Calculated properties

1. GaAl [R-3m], Sn substituting for Al, 1 in 16: DFT (PBE) (remark: doubtful) density of states within about 0.4 eV of the Fermi level 0.403 states/eV per atom
2. KBiS2 [P4/mmm], (110) surface, 11.8 Å film: HSE03 (remark: doubtful: the step to a band edge, which was taken from another method's bands, may not hold here) ionization potential 4.46 eV
3. NiAs-type RhTe, neutral Rh antisite on the Te site (Rh$_{\mathrm{Te}}$), 32-atom cell, Rh-rich growth conditions: PET-MAD-S 1.6 (machine-learned potential) formation energy 1.68 eV
4. alpha-quartz SiO$_2$(0001) surface, slab thickness = 9.2 Å: DFT (PBEsol) ionization potential 8.41 eV [experimental value: SiO2 (amorphous): ionisation energy = 9.4 eV]
5. Co3ZnSi5 [P3m1], (11-20) surface, 7.6 Å film: DFT (PBE) density of states within about 0.2 eV of the Fermi level 0.555 states/eV per atom
6. tetragonal GeO$_2$, substitutional Sb impurity at the Ge site (Sb$_{\mathrm{Ge}}$), 1 out of 8: revTPSS (remark: doubtful: it includes the strain energy of another functional's geometry) substitution energy 2.38 eV
7. Ti$_2$GaAs$_3$ [P-6m2, hexagonal], neutral Ti vacancy (V$_{\mathrm{Ti}}$), 24-site supercell: DFT (PBEsol) mean outward shift of the defect site's first shell of neighbours -0.183 Å, largest shift of a host atom 0.403 Å
8. ScRu [R-3m, rhombohedral]: WC density of states within about 0.4 eV of the Fermi level 0.896 states/eV per atom
9. Sc3AlN4 [C2/m]: DFT (r2SCAN) calculated smallest direct gap 1.729 eV
10. Ta$_2$NbC$_3$(110) surface [I4/mmm, tetragonal], slab thickness = 8.9 Å: DFT (PBE) (remark: doubtful: it includes the strain energy of another functional's geometry) surface energy 1.51 J/m2
11. Sb$_2$STe$_2$(010) surface [C2/m, monoclinic], slab thickness = 6.2 Å: DFT (PBE) mean distance to the nearest neighbour 2.661 Å, distance between the film's outermost nuclei 4.312 Å, shortest distance between two atoms 2.347 Å
12. IrPtSi$_2$ [P2$_1$/m, monoclinic]: DFT (PBEsol) volume 14.5 Å³/atom
13. TaGaAs [C2]: DFT (PBEsol) volume 16.0 Å³/atom
14. In$_2$GaAs$_3$ [Cm, monoclinic], neutral As vacancy (V$_{\mathrm{As}}$) (next to 1 Ga and 3 In), 30-site supercell: DFT (r2SCAN) mean outward shift of the defect site's first shell of neighbours -0.232 Å, largest shift of a host atom 0.577 Å
15. NaLi3H8N4 [I-4], neutral Li vacancy (4-fold site), 32-atom cell: DFT (PBEsol) net spin moment of the cell 1 μB, largest spin moment on one atom 0.044 μB
16. CdTl4As4Se [R3m]: DFT (PBE) density 6.839 g/cm³, mean distance to the nearest neighbour 2.724 Å, lattice constant a 4.487 Å, lattice constant c 54.66 Å, mean distance from Tl to its 4 nearest neighbours 2.748 Å